First-principles data

According to r²SCAN, Tm4Na5Si4O16F [#82] has a number of 5d electrons per thulium atom in filled states of 1.2, a mean energy of the filled thulium 5d states measured from the valence band edge of -2.81 eV, a number of 3p electrons per silicon atom in filled states of 0.9, a mean energy of the filled silicon 3p states measured from the valence band edge of -3.62 eV, a number of 2p electrons per oxygen atom in filled states of 5.1 and a mean energy of the filled oxygen 2p states measured from the valence band edge of -2.01 eV.